Q: What does HSE12 give for Co8BC3 (C2/m) (spins alternating (010) planes) (remark: doubtful)?
A: The total magnetic moment per atom is 0.0 μB per atom.

Task: estimate the PBEsol+SOC result for Mg2GdPd (I4/mmm).
Answer: total magnetic moment per atom 0.0 μB per atom

Task: estimate the r²SCAN result for MnPt7 (I4/mmm).
Answer: total magnetic moment per atom 0.6 μB per atom

Task: estimate the r²SCAN result for Ti2Co3Al (P4/mmm) (-2.25% biaxial strain in the (001) plane) (remark: doubtful).
Answer: total magnetic moment per atom 0.4 μB per atom

Q: What does r²SCAN give for Mn3Ni5 (Cmmm) (+2% [010] uniaxial strain, lateral dimensions fixed)?
A: The total magnetic moment per atom is 1.8 μB per atom.

Q: What does HSE give for FeCoPd4Ni5 (Cm) ((001) biaxial strain, ε∥ = +3%, ε⊥ = 0)?
A: The total magnetic moment per atom is 1.0 μB per atom.

Task: estimate the BEEF-vdW result for CrInAl2 (I4/mmm).
Answer: total magnetic moment per atom 0.0 μB per atom

Q: What does r²SCAN give for CoNi7B4 (Amm2) (+1% uniaxial deformation along [001])?
A: The total magnetic moment per atom is 0.1 μB per atom.